DFT results

- α-cristobalite SiO2(101) with 4.9 single silanols per nm², surface O atom (bonded to Si, and to Ru of the adsorbate; accepting an H bond from O; 0.5 Å below the adsorbate-free surface's top heavy atom) beside the adsorbed product of the step O-H* + Ru(EtCp)(dmpd) → O-Ru(EtCp)* + Hdmpd (dmpd = 2,4-dimethylpentadienyl), coverage 0.61 per nm²: HSE06 ΔSCF on r²SCAN+rVV10 geometries (remark: its lab check passed, but had no case like this; the product may have lower forms) O 1s binding energy (referenced to the vacuum level of the adsorbate-free surface, calibrated to one measured line) 535.75 eV, EB(O 1s) − EB(substrate O 1s) -2.20 eV